{"formula": "Tb2Au2Sn", "sg": "P4/mbm", "xc": "GGA-PBE", "density [g/cm³]": 11.49, "energy above competing phases [meV/atom]": 21, "states at Fermi level [per eV per atom]": 0.44}
{"formula": "AuNiF₆", "sg": "#148", "xc": "r2SCAN+U", "formation energy [eV/atom]": -1.51}